Simulation summary

hydroxylated hexagonal La2O3(0001), with 10.0 OH per nm², reaction O-H* + SiH3(NiPr2) → O-SiH3* + HNiPr2 (first ligand exchange), 1.20 nm² cell by RPBE//r2SCAN+rVV10 (remark: not checked against measurements) -> adsorption energy before reaction (negative if bound) 0.30 eV, reaction energy (from the separated reactants to the separated products) -0.85 eV, reaction energy (from the separated reactants to the adsorbed products, before desorption) -0.40 eV, desorption energy of the gaseous product -0.45 eV
β-Si3N4(0001) slab with 6.0 NH2 and 6.0 NH surface sites per nm², reaction N-H* + Ge(OEt)4 → N-Ge(OEt)3* + EtOH (first ligand exchange), periodic cell with a 1.50 nm² cross section by HSE06-D3(BJ)//r2SCAN+rVV10 with a ωB97M-V cluster correction (remark: not checked against measurements) -> adsorption energy before reaction (negative if bound) -0.90 eV, reaction energy (from the separated reactants to the separated products) -0.56 eV, reaction energy (from the separated reactants to the adsorbed products, before desorption) -0.91 eV, desorption energy of the gaseous product 0.34 eV
(-111) HfF4, ligand transfer F* + Hacac → acac* + HF, which hands acac to a top Hf atom (originally bonded to 6 F), lateral cell area of 1.78 nm² by HSE06-D3(BJ)//r2SCAN+rVV10 (remark: not checked against measurements) -> adsorption energy before reaction (negative if bound) -1.59 eV, reaction energy (from the separated reactants to the separated products) -0.90 eV, reaction energy (from the separated reactants to the adsorbed products, before desorption) -1.25 eV, desorption energy of the gaseous product 0.35 eV
Si0.5Ge0.5(100)-(2×1) with its dimer atoms each bearing one F, etch step (*Ge)2(*SiF)GeF + HF(g) → (*Ge)2GeF2 + *SiHF (HF breaking the Ge-Si dimer bond), lateral cell area of 1.22 nm² by HSE06-D3(BJ)//r2SCAN+rVV10 (remark: not checked against measurements; one random arrangement of the alloy) -> adsorption energy before reaction (negative if bound) -0.47 eV
hydroxylated α-cristobalite SiO2(101) (single silanols, 4.9 OH/nm²), reaction O-AlEt2* + N2H4 → O-AlEt(NHNH2)* + C2H6 (co-reactant's ligand exchange; following O-H* + AlEt3 → O-AlEt2* + C2H6; the grafted Al is bonded to one O and one OH of the surface), periodic cell with a 1.63 nm² cross section by HSE06-D3(BJ)//r2SCAN+rVV10 with a CCSD(T) cluster correction (remark: not checked against measurements; includes a rearrangement of the surface) -> adsorption energy before reaction (negative if bound) -1.19 eV
H-terminated Si(110), reaction GeH3SiH3(g) + H* → GeH3* + SiH4(g) (exchange with a surface group; the molecule's Ge atom gives one of its own H atoms to the leaving group, and takes the surface's) at a surface Si atom, periodic cell with a 1.25 nm² cross section by r2SCAN+rVV10 (remark: not checked against measurements) -> adsorption energy before reaction (negative if bound) -0.23 eV, reaction energy (from the separated reactants to the separated products) -0.20 eV, reaction energy (from the separated reactants to the adsorbed products, before desorption) -0.36 eV, desorption energy of the gaseous product 0.16 eV
clean AlSb(110), reaction Al(CH3)3(g) → Al(CH3)2* + CH3* (dissociative adsorption; Al(CH3)2 goes to the Sb atom and CH3 to the Al atom) at two bonded surface atoms (bare Al and bare Sb), 1.61 nm² cell by rev-vdW-DF2//r2SCAN+rVV10 (remark: not checked against measurements) -> adsorption energy before reaction (negative if bound) -0.97 eV, reaction energy (from the separated reactants to the product) -1.20 eV
bare rutile GeO2(110), etch step COF2(g) → COF (on 1 O) + F (on 1 Ge) (COF2 breaking its C-F bond), 1.07 nm² cell by rev-vdW-DF2//r2SCAN+rVV10 (remark: not checked against measurements; sensitive to the slab's thickness) -> adsorption energy before reaction (negative if bound) -0.62 eV, reaction energy (from the separated reactants to the product) -1.34 eV
(10-10) LaCl3, ligand transfer Cl* + Sn(acac)2 → acac* + SnCl(acac), which hands acac to a top La atom (originally bonded to 8 Cl), lateral cell area of 1.96 nm² by HSE06-D3(BJ)//r2SCAN+rVV10 (remark: not checked against measurements) -> adsorption energy before reaction (negative if bound) -1.35 eV, reaction energy (from the separated reactants to the separated products) -0.78 eV, reaction energy (from the separated reactants to the adsorbed products, before desorption) -1.80 eV, desorption energy of the gaseous product 1.02 eV
fluorinated α-Al2O3(0001), with 15.3 F per nm², ligand transfer F* + AlH(CH3)2 → H* + AlF(CH3)2, which hands H to a top Al atom (originally bonded to 3 O and 3 F), 1.37 nm² cell by ωB97M-V//r2SCAN+rVV10 (remark: not checked against measurements) -> adsorption energy before reaction (negative if bound) -0.41 eV, reaction energy (from the separated reactants to the separated products) 0.24 eV, reaction energy (from the separated reactants to the adsorbed products, before desorption) -0.17 eV, desorption energy of the gaseous product 0.41 eV
Ge(111), with one H on each top Ge atom, etch step (*Ge)SiI3 + I(g) → *Ge• + SiI4(g) (I• breaking the last Si-Ge back bond, from the Si side), 1.25 nm² cell by RPBE//r2SCAN+rVV10 (remark: not checked against measurements; without the halogen atom's spin-orbit coupling) -> adsorption energy before reaction (negative if bound) -0.19 eV, reaction energy (from the separated reactants to the separated products, at the best site found) -1.17 eV
clean In2O3(111) slab with the bixbyite structure, ligand transfer O* + TaF5 → O-TaF4* + F*, which hands F to a top In atom (originally bonded to 5 O), lateral cell area of 1.78 nm² by RPBE//r2SCAN+rVV10 (remark: not checked against measurements) -> adsorption energy before reaction (negative if bound) -1.14 eV
AlN(11-20) (clean surface), reaction N2H4(g) → N2H3* + H* (dissociative adsorption; N2H3 goes to the Al atom and H to the N atom) at two bonded surface atoms (bare Al and bare N), periodic cell with a 1.07 nm² cross section by RPBE//r2SCAN+rVV10 (remark: not checked against measurements) -> adsorption energy before reaction (negative if bound) -1.53 eV, reaction energy (from the separated reactants to the product) -1.17 eV, reaction energy (from the separated reactants to the product, at the best site found) -1.51 eV
BaF2(111), ligand transfer F* + AlCl(CH3)2 → CH3* + AlFCl(CH3), which hands CH3 to a top Ba atom (originally bonded to 7 F), 1.48 nm² cell by rev-vdW-DF2//r2SCAN+rVV10 (remark: not checked against measurements) -> adsorption energy before reaction (negative if bound) -1.86 eV, reaction energy (from the separated reactants to the separated products) 1.19 eV, reaction energy (from the separated reactants to the adsorbed products, before desorption) -0.89 eV, desorption energy of the gaseous product 2.08 eV
a-Si2N2O slab carrying 1.7 NH2, 3.4 OH and 3.4 NH per nm² of surface, etch step (*N)(*O)2SiF + HCl(g) → (*N)(*O)SiClF + *OH (HCl breaking the Si-O back bond), at the reacting Si, whose initial neighbours F, O, O and N sit at 1.59, 1.62, 1.62 and 1.70 Å, with cleavage of the 1.62 Å bond, lateral cell area 1.18 nm² by HSE06-D3(BJ)//r2SCAN+rVV10 (remark: not checked against measurements; a proton is already shared or passed in the adsorbed state; one patch of a glass that a learned potential made; one site of one small amorphous model; the surface is metastable, as it has a lower form) -> adsorption energy before reaction (negative if bound) -0.72 eV
pristine GaAs(110) surface, reaction H2S → SH* + H* (dissociative adsorption), 1.35 nm² slab cell by rev-vdW-DF2//r2SCAN+rVV10 (remark: not checked against measurements) -> adsorption energy before reaction (negative if bound) -0.74 eV, reaction energy (from the separated reactants to the product) -0.77 eV
3/4-ML F-covered GaN(0001) (ML = one F per top Ga), ligand transfer F* + Hhfac → hfac* + HF, which hands hfac to a top Ga atom (originally bonded to 3 N and 3 F), lateral cell area of 1.40 nm² by HSE06-D3(BJ)//r2SCAN+rVV10 (remark: not checked against measurements; other bonds change too; the polar slab has an unscreened field) -> adsorption energy before reaction (negative if bound) -1.80 eV, reaction energy (from the separated reactants to the separated products) -1.08 eV, reaction energy (from the separated reactants to the adsorbed products, before desorption) -2.41 eV, desorption energy of the gaseous product 1.34 eV
4H-polytype SiC, (0001) surface with bilayer steps, remaining dangling bonds terminated by H, reaction Al(CH3)3(g) → Al(CH3)2* + CH3* (dissociative adsorption; Al(CH3)2 goes to the C atom and CH3 to the Si atom) at an atom of a step's edge and a top atom bonded to it (bare C and bare Si), 2.62 nm² slab cell by ωB97M-V//r2SCAN+rVV10 (remark: not checked against measurements) -> adsorption energy before reaction (negative if bound) -0.54 eV
β-ZrF4 (-111) surface, ligand transfer F* + AlCl(CH3)2 → CH3* + AlFCl(CH3), which hands CH3 to a top Zr atom (originally bonded to 6 F), lateral cell area of 1.80 nm² by ωB97M-V//r2SCAN+rVV10 (remark: not checked against measurements) -> adsorption energy before reaction (negative if bound) -1.23 eV, reaction energy (from the separated reactants to the separated products) 0.49 eV, reaction energy (from the separated reactants to the adsorbed products, before desorption) -1.24 eV, desorption energy of the gaseous product 1.73 eV
chlorine-covered germanium (001) 2×1 surface, reaction BH3(g) + Cl* → BH2* + HCl(g) (exchange with a surface group; the two bonds swap partners) at a surface Sn atom next to Ge, 2.56 nm² slab cell by RPBE//r2SCAN+rVV10 (remark: not checked against measurements) -> adsorption energy before reaction (negative if bound) 0.29 eV, reaction energy (from the separated reactants to the separated products) 0.37 eV
wurtzite-type ZnO(0001) with a hydroxyl coverage of 5.6 bridging OH per nm², reaction O-H* + SnCl4 → O-SnCl3* + HCl (first ligand exchange), periodic cell with a 1.08 nm² cross section by r2SCAN+rVV10 (remark: not checked against measurements; other bonds change too; the polar slab has an unscreened field) -> adsorption energy before reaction (negative if bound) -3.01 eV, reaction energy (from the separated reactants to the separated products) -1.35 eV, reaction energy (from the separated reactants to the adsorbed products, before desorption) -2.04 eV, desorption energy of the gaseous product 0.69 eV
otherwise clean InSb(110), reaction PH3(g) + Cl* → PH2* + HCl(g) (exchange with a surface group; the molecule's H atom bonds to the surface group's Cl atom, and the rest of the molecule stays on the surface) at a surface In atom, a neighbouring Sb bears H, 1.80 nm² cell by r2SCAN+rVV10 (remark: not checked against measurements) -> adsorption energy before reaction (negative if bound) -0.84 eV, reaction energy (from the separated reactants to the separated products) 0.99 eV, reaction energy (from the separated reactants to the separated products, at the best site found) 0.77 eV, reaction energy (from the separated reactants to the adsorbed products, before desorption) 0.42 eV, desorption energy of the gaseous product 0.58 eV
bare anatase TiO2(101), reaction ZrCl4 → ZrCl3* + Cl* (dissociative adsorption), 1.16 nm² cell by r2SCAN+rVV10 (remark: not checked against measurements) -> adsorption energy before reaction (negative if bound) -2.67 eV, reaction energy (from the separated reactants to the product) -1.89 eV, reaction energy (from the separated reactants to the product, at the best site found) -2.15 eV
bare monoclinic ZrO2(-111), ligand transfer O* + TiF4 → O-TiF3* + F*, which hands F to a top Zr atom (originally bonded to 6 O), 1.33 nm² cell by RPBE//r2SCAN+rVV10 (remark: not checked against measurements) -> adsorption energy before reaction (negative if bound) -0.86 eV, reaction energy (from the separated reactants to the product) -0.92 eV
hydroxylated rutile SnO2(110) at terminal and bridging OH coverages of 4.7 and 4.7 per nm², reaction O-Sn(tBu)(NMe2)2* + H2O → O-Sn(tBu)(NMe2)(OH)* + HNMe2 (co-reactant's ligand exchange; following O-H* + Sn(tBu)(NMe2)3 → O-Sn(tBu)(NMe2)2* + HNMe2; the grafted Sn is bonded to one O of the surface), 1.29 nm² slab cell by RPBE//r2SCAN+rVV10 (remark: not checked against measurements; sensitive to the slab's thickness) -> adsorption energy before reaction (negative if bound) -0.17 eV, reaction energy (from the separated reactants to the separated products, at the best site found) -0.76 eV
α-AlF3(01-12) with one added AlF3 unit, ligand transfer F* + Si(CH3)3(NMe2) → NMe2* + SiF(CH3)3, which hands NMe2 to the added Al atom (originally bonded to 5 F), 1.92 nm² cell by rev-vdW-DF2//r2SCAN+rVV10 (remark: not checked against measurements) -> adsorption energy before reaction (negative if bound) -1.40 eV, reaction energy (from the separated reactants to the adsorbed products, before desorption) -0.69 eV, reaction energy (from the separated reactants to the separated products, in the surface's lowest form found) -0.70 eV
AlAs(110) (clean surface), reaction Sb(CH3)3(g) → Sb(CH3)2* + CH3* (dissociative adsorption; Sb(CH3)2 goes to the As atom and CH3 to the Al atom) at two bonded surface atoms (bare Al and bare As), periodic cell with a 1.36 nm² cross section by rev-vdW-DF2//r2SCAN+rVV10 (remark: not checked against measurements) -> adsorption energy before reaction (negative if bound) -1.12 eV, reaction energy (from the separated reactants to the product) -1.53 eV
Al(111) surface, no adsorbates or surface termination groups, reaction SiH4 → SiH3* + H* (dissociative adsorption), 1.10 nm² slab cell by r2SCAN+rVV10 (remark: not checked against measurements) -> adsorption energy before reaction (negative if bound) -0.19 eV, reaction energy (from the separated reactants to the product) 0.17 eV
H-passivated InN(0001), except at the reaction site, reaction H2O(g) + CH3* → OH* + CH4(g) (exchange with a surface group; the molecule's H atom bonds to the surface group's C atom, and the rest of the molecule stays on the surface) at a surface In atom, 3/4 ML H, with an H-terminated In neighbour, 1.30 nm² supercell by ωB97M-V//r2SCAN+rVV10 (remark: not checked against measurements) -> adsorption energy before reaction (negative if bound) -1.17 eV, reaction energy (from the separated reactants to the separated products) -0.89 eV, reaction energy (from the separated reactants to the adsorbed products, before desorption) -0.90 eV, desorption energy of the gaseous product 0.01 eV
Nb(110) surface, no adsorbates or surface termination groups, reaction H2O → OH* + H* (dissociative adsorption), 1.23 nm² slab cell by rev-vdW-DF2//r2SCAN+rVV10 (remark: not checked against measurements) -> adsorption energy before reaction (negative if bound) -0.68 eV, reaction energy (from the separated reactants to the product) -2.90 eV
(110) MgF2, ligand transfer F* + SiHCl(CH3)2 → H* + SiFCl(CH3)2, which hands H to a top Mg atom (originally bonded to 5 F), lateral cell area of 1.58 nm² by HSE06-D3(BJ)//r2SCAN+rVV10 (remark: not checked against measurements) -> adsorption energy before reaction (negative if bound) -1.07 eV, reaction energy (from the separated reactants to the adsorbed products, before desorption) 0.56 eV
(110) ZnF2, ligand transfer F* + HCOOH → HCOO* + HF, which hands HCOO to a top Zn atom (originally bonded to 5 F), lateral cell area of 1.65 nm² by HSE06-D3(BJ)//r2SCAN+rVV10 (remark: not checked against measurements) -> adsorption energy before reaction (negative if bound) -1.32 eV, reaction energy (from the separated reactants to the adsorbed products, before desorption) -0.74 eV, reaction energy (from the separated reactants to the separated products, in the surface's lowest form found) -0.54 eV